DFT results

Sn3As4 (space group P-43m) | r2SCAN + spin-orbit coupling (remark: The undoped crystal's own electrons and holes change the coefficient by 10 μV/K or more up to 10¹⁹ per cm³ at 900 K, and the second set's often at heavier doping and lower temperature too. Those values hang on the gap, and on giving electrons and holes the same relaxation time. r2SCAN usually makes a gap too narrow. HSE06 gives these bands a gap of 1.09 eV) | intrinsic carrier concentration ni at T = 600 K 3e+16 cm⁻³ | intrinsic carrier concentration ni at T = 900 K 9e+17 cm⁻³
Al6C3N2 (space group R-3m) | r2SCAN + spin-orbit coupling (remark: The undoped crystal's own electrons and holes change the coefficient by 10 μV/K or more up to 10²⁰ per cm³ at 300 K, up to 10²¹ at 600 K and up to 10²¹ at 900 K, and the second set's often at heavier doping and lower temperature too. Those values, of which some even have their sign reversed, hang on the gap, and on giving electrons and holes the same relaxation time. r2SCAN can close a real gap. HSE06 gives these bands a gap of 0.40 eV) | intrinsic carrier concentration ni at T = 300 K 7.9e+19 cm⁻³ | intrinsic carrier concentration ni at T = 600 K 1.7e+20 cm⁻³ | intrinsic carrier concentration ni at T = 900 K 2.5e+20 cm⁻³